Simulation summary

| formula | symmetry | system | method | remark | result |
|---|---|---|---|---|---|
| monoclinic HfO2(001) on amorphous SiO2 | - | O atom (bonded to 2 Si at 1.62 to 1.64 Å with an angle of 146°; 1.8 Å from the defect's centre; 2.6 Å into the amorphous SiO2 from the interface) at interstitial H (charge +1; 1.7 Å into the amorphous SiO2 from the interface) in a stack | r²SCAN ΔSCF on HSE06 geometries | atoms' shifts narrowly missed their lab check; one small model of the interface | core-level O 1s binding-energy shift (relative to the same atom without the defect) 0.83 eV |
| hydroxylated anatase TiO2(001), with 4.7 terminal OH per nm² | - | surface Ti atom (bonded to 5 O, and to Cl of the adsorbate; 1.6 Å below the adsorbate-free surface's top heavy atom; one of 2 alike) beside intact adsorbed TiCl4, coverage 0.78 per nm² | r²SCAN ΔSCF on r²SCAN+rVV10 geometries | its lab check passed, but had no case like this; the real surface's full reconstruction is left out; a bond of the surface opens; less sure for a transition metal in a compound | core-level Ti 2p3/2 binding-energy shift (relative to the substrate's own line) -0.14 eV; initial-state part of the Ti 2p3/2 shift (relative to the substrate's own line) -0.29 eV; final-state (screening) part of the Ti 2p3/2 shift (relative to the substrate's own line) 0.15 eV |
| theta-Al2O3 | C2/m | Hf-Ga pair (HfAl–GaAl), charge 0, spin 1/2, on the Al site with 4 O at a mean 1.77 Å and the Al site with 6 O at a mean 1.93 Å, about C1 symmetry, nucleus: Hf with 6 O at 2.02 to 2.25 Å, part of the defect and with the most spin | hybrid DFT (HSE06) | this charge is never the stable one | net spin on the atom (in its Voronoi cell) 0.325 electrons; net s spin on the atom (in its PAW sphere) 0.007 electrons; net p spin on the atom (in its PAW sphere) 0.006 electrons; net d spin on the atom (in its PAW sphere) 0.239 electrons |
| aqueous redox pair [Cu(H3SiO4)2(H2O)3] / [Cu(H3SiO4)2]⁻ + 3 H2O | - | ligand, in any protonation state: silicate | PBE0-D3(BJ)/SMD//B3LYP-D4 with 12 explicit outer waters | the method's mean absolute error on like measurements is 0.19 V | standard reduction potential vs SHE 0.32 V |
| SiO2 | - | recoiling Si atom, α-quartz structure, bonded to 4 O, 180-atom cell at 0 K, kicked along [-0.06 -0.94 1 0.29], 48° from pointing at a bonded neighbour, on a line that passes 1.2 Å from the O atom 1.1 Å ahead, one trajectory after a recoil of 35.7 eV | DFT (r2SCAN) | not checked against measurements | energy stored in the relaxed damage 11.90 eV |
| initially bare rutile GeO2(110), after replacing 1.9 O per nm² by S | - | reaction O(surface) + 1/2 S2(g) → S(surface) + 1/2 O2(g), A = 1.07 nm² per surface cell | rev-vdW-DF2//r²SCAN+rVV10 | not checked against measurements; sensitive to the slab's thickness | mean reaction energy (from zero up to this coverage) 1.66 eV |
| fluorinated MgO(111) with 13.1 bridging fluorine atoms per nm², after uptake of 4.4 HF per nm² | - | A = 0.92 nm² per surface cell | HSE06//r²SCAN+rVV10 | a rebuilt layer, which a real surface needn't reach | shift of the vacuum level from the unmodified surface (against the potential deep in the slab) -0.95 eV |
| clean Re(0001) | - | ordered monolayer of the thiol C18H38S (R-SH → RS* + ½ H2, R = octadecyl), areal density 4.36 nm⁻², 2-molecule supercell | r²SCAN+rVV10 on rev-vdW-DF2 geometries | not checked against measurements | reaction energy per molecule (from the uncoated surface and the gas, negative if favourable) -3.77 eV; work function of the uncoated surface 5.17 eV |